formula  space group  case  functional  remark  result
Zn2SnGeN4  I-4  In substituting for Zn (site 1 of 2), 1 in 8  DFT (r2SCAN)  -  ΔE_sub 1.48 eV
Cu2Te  C2/m  S incorporated on the Te sublattice, 1-in-8 replacement  HSE06+D3(BJ)  -  density of electronic states g(E) within roughly 0.4 eV on either side of the Fermi level 0.145 states/eV per atom
Heusler ScCu2Al  -  -  rVV10  -  density of electronic states g(E) within roughly 0.2 eV on either side of the Fermi level 0.394 states/eV per atom; average Fermi velocity 5.599 10⁵ m/s
NiAgIn2  Imm2  (010) surface, 10.8 Å film  mBEEF  doubtful: the cell's symmetry or starting geometry may have kept it from a lower structure  density of electronic states g(E) within roughly 0.2 eV on either side of the Fermi level 0.427 states/eV per atom
Sr4HgPb2(10-11)  R-3m  slab thickness = 9.6 Å  r²SCAN+rVV10  -  WF 2.96 eV
MgSnSi2O6  -  neutral O vacancy (next to 1 Mg and 2 Si) in a sheet, 30-atom cell  DFT (LDA)  doubtful  electron affinity 1.35 eV
Sr2SnO4  P42/ncm  Cu incorporated on the Sn sublattice, 1-in-4 replacement  hybrid DFT (HSE06)  -  total spin moment per cell 1 μB; highest spin moment of any atom 0.588 μB
Mg2LaZn2Sn2(11-20)  R-3m  slab thickness = 9.4 Å  r²SCAN+SOC  -  density of electronic states g(E) within roughly 0.2 eV on either side of the Fermi level 0.376 states/eV per atom